Calculated properties

diffusion of Mg along the boundary of a Σ7 (321)[-111] symmetric tilt bicrystal of fcc Al; GGA-PBEsol (remark: the same calculation in r2SCAN missed its lab check); Q along [-111] (formation + migration) 1.17 eV; Q along [1-45] (formation + migration) 1.17 eV
Cl diffusion along the Σ3 (111)[1-10] symmetric tilt grain boundary in fcc Cu; RPBE (remark: the same calculation in r2SCAN missed its lab check); Q along [1-10] (formation + migration) 1.17 eV; Q along [11-2] (formation + migration) 1.17 eV; activation energy in the easiest direction minus the bulk value -0.07 eV; activation energy in the easiest direction minus the bulk value, plus the segregation energy -0.06 eV
niobium diffusion along the (10-11)[1-210] symmetric tilt grain boundary in hexagonal close-packed ruthenium; r²SCAN (remark: this method missed its lab check); Q along [1-210] (formation + migration) 3.85 eV; Q along [10-1-2] (formation + migration) 4.57 eV; activation energy in the easiest direction minus the bulk value -1.20 eV; activation energy in the easiest direction minus the bulk value, plus the segregation energy -1.61 eV
GB diffusion of Ca in the Σ5 (210)[001] symmetric tilt GB of fcc Rh; r²SCAN (remark: this method missed its lab check); Q along [001] (formation + migration) 2.80 eV; Q along [1-20] (formation + migration) 3.22 eV
Ta diffusion along the Σ5(210)[001] symmetric tilt GB in bcc Mo; r²SCAN (remark: this method missed its lab check; may depend on the cell's width); Q along [001] (formation + migration) 2.69 eV; Q along [1-20] (formation + migration) 3.78 eV; activation energy in the easiest direction minus the bulk value -1.80 eV; activation energy in the easiest direction minus the bulk value, plus the segregation energy -1.92 eV
Al diffusion along the coincidence interface of Mo(110) with Ta-terminated WC-type TaN(0001), matched at 15:14 surface cells, rotated by 0.4°, TaN strained by 1.4% and -0.7%; r²SCAN (remark: this method missed its lab check; an idealized interface); Q along [-111] (formation + migration) 4.72 eV; Q along [1-12] (formation + migration) 4.38 eV; activation energy in the easiest direction minus the bulk value -0.07 eV; activation energy in the easiest direction minus the bulk value, plus the segregation energy -0.25 eV
GB diffusion of Sb in the Σ5 (210)[001] symmetric tilt GB of fcc Ir; RPBE (remark: the same calculation in r2SCAN missed its lab check); Q along [001] (formation + migration) 2.26 eV; Q along [1-20] (formation + migration) 2.56 eV; activation energy in the easiest direction minus the bulk value -1.25 eV; activation energy in the easiest direction minus the bulk value, plus the segregation energy -2.42 eV
migration of ruthenium in the plane of the coincidence interface between Rh(111) and the Ti-terminated (111) face of TiN, domain-matched at 16:13 surface unit cells, 13.9° twist, TiN carrying strains of -0.4% and -0.4%; RPBE (remark: the same calculation in r2SCAN missed its lab check; an idealized interface; metastable, as the host can rebuild around the defect); Q along [-101] (formation + migration) 3.37 eV; Q along [1-21] (formation + migration) 3.37 eV
Hf diffusion along the coincidence interface of Ru(0001) with Ti-terminated TiN(111), matched at 16:13 surface cells, rotated by 13.9°, TiN strained by 0.3% and 0.3%; GGA-PBEsol (remark: the same calculation in r2SCAN missed its lab check; an idealized interface); Q along [2-1-10] (formation + migration) 4.21 eV; Q along [01-10] (formation + migration) 4.21 eV; activation energy in the easiest direction minus the bulk value -0.91 eV; activation energy in the easiest direction minus the bulk value, plus the segregation energy -1.20 eV
O diffusion along the coincidence interface of Ir(111) with O-terminated α-quartz SiO2(0001), domain-matched at 13:4 surface unit cells, 13.9° twist, SiO2 carrying strains of -0.4% and -0.4%; RPBE (remark: the same calculation in r2SCAN missed its lab check; an idealized interface; metastable, as the host can rebuild around the defect; may depend on the cell's width); Q along [-101] (formation + migration) 1.23 eV; Q along [1-21] (formation + migration) 1.23 eV; activation energy in the easiest direction minus the bulk value -1.40 eV; activation energy in the easiest direction minus the bulk value, plus the segregation energy -4.23 eV
Hf diffusion along the coincidence interface of Cu(111) with Ti-terminated TiN(111), matched at 4:3 surface cells, rotated by 30°, TiN strained by -2.4% and -2.4%; RPBE (remark: the same calculation in r2SCAN missed its lab check; an idealized interface); Q along [-101] (formation + migration) 1.11 eV; Q along [1-21] (formation + migration) 1.11 eV
Nb self-diffusion in bulk bcc Nb; r²SCAN (remark: this method missed its lab check); overall diffusion activation energy (migration plus any defect formation) 3.22 eV